Simulation summary

Calculations on WMoO6 (space group Fm-3m) (+1.2% biaxial strain in the (001) plane) with PET-OMAD-S (machine-learned potential) yield an energy relative to the unstrained cell of 7.303 meV/atom and a mean in-plane stress, positive in tension of 6.893 GPa.
Calculations on tetragonal Sr3HfSnO7 (space group I4mm, #107) with PBEsol yield a formation energy of -2.90 eV per atom.
With PBE, we obtain for monoclinic ZrWSi4 (space group C2/m, #12) a density of 7.042 g/cm³, a mean distance to the nearest neighbour of 2.660 Å, a lattice constant a of 8.814 Å, a lattice constant b of 3.268 Å, a lattice constant c of 6.811 Å and a β of the conventional cell of 111.4 °.
With PET-MAD-S 1.6 (machine-learned potential), we obtain for rhombohedral PbSnSSe (space group R3m, #160) a volume of 27.1 Å³ per atom.
Calculations on orthorhombic CrCl2 (space group Pnn2, #34) with optB88-vdW yield a formation energy of -1.26 eV per atom. Experiment gives CrCl2 (orthorhombic, Pnnm) a formation enthalpy of -395.4 kJ/mol (298 K).
Calculations on Nb6AlSb (space group Pm-3) with WC yield a density of states within about 0.2 eV of the Fermi level of 1.387 states/eV per atom.
Calculations on orthorhombic HfSiO4 (space group Cmmm, #65) (+1.2% biaxial strain in the (100) plane) with PET-MAD-S 1.6 (machine-learned potential) yield an energy relative to the unstrained cell of 4.513 meV/atom and a mean in-plane stress, positive in tension of 5.972 GPa.
Calculations on InAl2Sb3 (space group Cm) (Cm order with 44% unlike pairs) with rSCAN (remark: doubtful: it includes the strain energy of another functional's geometry) yield an energy relative to the Cm order with 50% unlike pairs of 4.753 meV/atom.
Calculations on orthorhombic LuScAl2O6 (space group Imm2, #44) with PBEsol yield a mean electron effective mass of 1.40 electron masses.
Calculations on cubic MoWCo4 (space group F-43m, #216) with PET-OMat-S (machine-learned potential) yield a longitudinal speed of sound in a polycrystal of 5.646 km/s, a transverse speed of sound in a polycrystal of 3.223 km/s and an elastic Debye temperature of 465.9 K.
Calculations on hexagonal MoReTe4 (space group P-6m2, #187) (at 4 GPa) with rVV10 yield a volume of 24.6 Å³ per atom.
Calculations on monoclinic Mg3GeO4 (space group C2/m, #12) with rev-vdW-DF2 yield a mean electron effective mass of 0.84 electron masses.
With PBE, we obtain for tetragonal SrHfO3 a lowest optical phonon at the zone centre (negative if imaginary) of -76.61 cm⁻¹, a mean electronic relative permittivity of 4.369, a long-wavelength refractive index (mean over directions) of 2.090 and a birefringence (extraordinary less ordinary index) of 0.030.
With rev-vdW-DF2, we obtain for tetragonal CdSnS2 (space group P4mm, #99) (remark: doubtful) a density of states within about 0.2 eV of the Fermi level of 0.139 states/eV per atom.
With r²SCAN, we obtain for monoclinic Pb7GeO8 (space group Cm, #8) a mean electron effective mass of 0.45 electron masses.
Calculations on trigonal Pb2HfSnTe6 (space group P-3m1, #164) (at 3 GPa) with PBE (remark: doubtful) yield a lattice constant a of 7.730 Å and a mean distance to the nearest neighbour of 3.019 Å.
With revPBE, we obtain for hexagonal TaWTe4 (space group P-6m2, #187) (-3% biaxial strain in the (0001) plane) a density of states within about 0.2 eV of the Fermi level of 0.677 states/eV per atom.
With PBE, we obtain for tetragonal Fe5Co4Mn (space group P4/mmm, #123) a formation energy of -0.02 eV per atom.
Calculations on cubic Au4InSb (space group F-43m, #216) with PBEsol yield a calculated band gap of 0.00 eV.
With rVV10, we obtain for W2PtReS8 (space group P3m1) a formation energy of -0.49 eV per atom.
With PBE, we obtain for monoclinic SnSi7Ge8 (space group Cm, #8) (+1.2% biaxial strain in the (100) plane) (remark: doubtful: the gap is so narrow that the bands may be inverted) a mean electron effective mass of 0.11 electron masses.
With PBE+D3(BJ), we obtain for Ga4PAs2Sb (space group I-42m) a calculated smallest direct gap of 0.424 eV.
Calculations on MgGeZnO3 (space group P3m1) with PBE0 yield a calculated smallest direct gap of 2.646 eV.
With PET-OMat-S (machine-learned potential), we obtain for TaNbWC3 (space group I4mm) an elastic constant C44 of 130.9 GPa, a Poisson's ratio (Hill average) of 0.269, a longitudinal speed of sound in a polycrystal of 6.578 km/s, a transverse speed of sound in a polycrystal of 3.700 km/s and an elastic Debye temperature of 550.2 K.